Calculated properties

Within DFT (r2SCAN), Cd2Hg4SeS5 (P1) is found to have a ΔEf of -0.4 eV per atom.
Within DFT (r2SCAN), Ta2Ru5As (Pbam) is found to have a ΔEf of -0.4 eV per atom.
Sr3SnGe2F18 (Immm) was studied in SevenNet-0 (machine-learned potential), where its ΔEf equals -3.0 eV per atom.
ScPtIn2 (I4/mmm) was studied in SevenNet-0 (machine-learned potential) (remark: doubtful: it relaxed to a cell whose proportions differ from the given one's by over 8%), where its ΔEf equals -0.7 eV per atom.
Sr2SnO4 (P42/ncm) was studied in SOGGA11, where its ΔEf equals -2.0 eV per atom.
Within DFT (LDA), AgInSn3 (C2/m) (remark: doubtful: it includes the strain energy of another functional's geometry) is found to have a ΔEf of 0.1 eV per atom.
ScTi4Rh5 (P4/mmm) was studied in DFT (LDA) (remark: doubtful: it includes the strain energy of another functional's geometry), where its ΔEf equals -0.8 eV per atom.
Within DFT (PBEsol), Bi12SnO20 (I23) is found to have a ΔEf of -1.3 eV per atom.